{"compound": "intermediate in the aqueous cleavage of the Si-Si bond of SiF3-SiH2F (a cluster model of silicon) by water", "system": "3 further explicit waters, in pure water, associative path; at this point: adduct", "method": "B3LYP-D4/C-PCM", "silicon–silicon separation along the bond to the leaving group [Å]": 2.343, "length of the new Si-O bond [Å]": 1.687, "angle between the newly formed bond and the leaving-group bond [deg]": 121}
{"compound": "reactant complex for gas-phase abstraction from Ta(CH3O)5 by CH3 to give Ta(CH3O)4(HCHO) and CH4", "system": "doublet", "method": "PW6B95-D3(BJ)//ωB97X-D3(BJ)", "remark": "not checked against measurements", "H_rel (298 K, separated reactants as zero) [kJ/mol]": -7.6}
{"compound": "HF2⁻ attack on Si(SiH3)3-H (a cluster representing silicon) with Si–H cleavage in water", "system": "6 further explicit waters, etchant at 1 mol/L, associative path", "method": "LC-ωPBE-D3(BJ)/SMD//B3LYP-D4", "remark": "this method missed its lab check", "Gibbs energy change ΔG for forming the prereaction complex from the separated reactants at 25 °C [kJ/mol]": 28.4, "Gibbs free energy change at 25 °C from the separated reactants to transition state 1 (Si-F bond-forming step) [kJ/mol]": 84.7, "relative Gibbs energy of the intermediate adduct (25 °C, separated reactants taken as zero) [kJ/mol]": 70.8, "relative Gibbs free energy of transition state 2 at 25 °C (Si–H bond cleavage plus 2 H transfers, separated reactants = 0) [kJ/mol]": 100.9, "Gibbs free energy of the product complex relative to the separated reactants at 25 °C [kJ/mol]": -20.3}
{"compound": "2×1-reconstructed clean Ge(001)", "system": "reaction B2H6(g) → BH3* + BH3* (dissociative adsorption; the two halves go to neighbouring atoms of two dimers in one row) at whichever two nearby dimer atoms give the lowest path (bare Ge and bare Ge), 2.56 nm² cell", "method": "r2SCAN+rVV10", "shorter of the two new B-Ge bond distances in the product [Å]": 2.09, "newly formed B-Ge bond length in the product (longer of two) [Å]": 2.19}
{"compound": "ZrO2:(Ca,Ta) in the polar Pca2₁ phase, on 6.25% and 12.5% of cation sites respectively", "system": "stress-free, one quasi-random Zr26Ta4Ca2O64 cell, uniform polarization reversal with oxygen crossing the cation planes, through Pbcm", "method": "r2SCAN+rVV10", "remark": "this method missed its lab check; real films switch at far lower fields", "intrinsic coercive field from the maximum slope of the switching path, forward [MV/cm]": 14.3, "intrinsic coercive field from the maximum slope of the switching path, backward [MV/cm]": 17.0}
{"compound": "rutile SnO2", "space_group": "P42/mnm", "system": "vanadium (V, which isn't a vacancy) on Sn's site, in its lowest form at each charge", "method": "HSE06", "remark": "not checked against measurements", "trap level E_t − E_v (0/-1) [eV]": 2.79, "linear pressure coefficient of ε(0/-1) − E_VBM [meV/GPa]": 30, "pressure coefficient of the depth of the (0/-1) charge transition level below the conduction band edge [meV/GPa]": 25}
{"compound": "oxygen vacancy with 2 adjacent Hf replaced by 2 Al near the interface between amorphous HfO2 and amorphous InGaZnO4", "system": "5.7 Å into the amorphous HfO2 from interface 1", "method": "HSE06", "remark": "one site in one model; the defect moves or rebonds away from this site", "net spin moment, q = 0 [μ_B]": 0.00}
{"compound": "low-cristobalite SiO2(101) carrying 4.9 single (Q³) SiOH groups per 100 Å²", "system": "reaction O-H* + BEt3 → O-BEt2* + C2H6 (first ligand exchange), 1.63 nm² cell", "method": "RPBE//r2SCAN+rVV10", "remark": "not checked against measurements", "adsorption energy E_ads of the reactant (negative = exothermic) [eV]": 0.44, "final-state energy with the by-product desorbed, referenced to the isolated reactants [eV]": -1.18, "net energy change from isolated reactants to isolated products at the most favorable site examined [eV]": -1.19, "ΔE_rxn from separated reactants to products still adsorbed on the surface [eV]": -0.86, "desorption energy of the gaseous byproduct [eV]": -0.32}
{"compound": "the reaction (CH3)3CNH2* → CH3C(CH2)(CH3)NH2* + H* on Ru(0001) precovered with 2.9 PF3 per nm²", "system": "1.02 nm² cell", "method": "harmonic transition-state theory on RPBE//rev-vdW-DF2", "remark": "any barrier to entering the layer is left out; may be too fast, as any rise to the separated fragments isn't counted", "log10 γ (reaction probability per gas-phase collision with the surface, no blocking by the layer, 300 °C)": -11.5}
{"compound": "tungsten", "space_group": "Im-3m, No. 229", "system": "Si impurity on the (110) surface, unreconstructed, with the step along [1-11], on the vicinal (5 4 -1) surface with terraces 11.6 Å wide, one Si per 8.2 Å of step, with Si as an adatom on the terrace", "method": "GGA-PBEsol", "remark": "converged only to about 0.04 eV", "work function minus that of the bare surface [eV]": 0.01}
{"compound": "bilayer of GaSe-type GaInSe2 (Se-In-Ga-Se from the bottom) on SnSe2 in AbC AccA stacking", "system": "sites lettered from the bottom, anions in capitals, strained to a common lattice", "method": "rev-vdW-DF2 with spin-orbit coupling", "remark": "not checked against measurements", "valence band edge E_v relative to the upper vacuum level (at fractional position 0.25 along the line from Γ to K) [eV]": -5.769, "VBM weight on layer 1 from the bottom [%]": 31, "VBM weight on layer 2 from the bottom [%]": 69, "E_C(M) − E_vac,top [eV]": -5.171, "proportion of the conduction-band-edge state localised in layer 1 from the bottom [%]": 95, "proportion of the conduction-band-edge state localised in layer 2 from the bottom [%]": 5}
{"compound": "W5Si3", "space_group": "I4/mcm", "system": "Cl at a vacancy of W near W on Si's site, replacing one 8h Si atom", "method": "r2SCAN + defect scattering theory", "remark": "not checked against measurements; spin-orbit coupling would change it", "direction-averaged residual resistivity per atomic percent in the dilute limit [μΩ cm per at.%]": 84.6, "a-axis residual resistivity per atomic percent in the dilute limit [μΩ cm per at.%]": 84.0, "c-axis residual resistivity per atomic percent in the dilute limit [μΩ cm per at.%]": 85.7}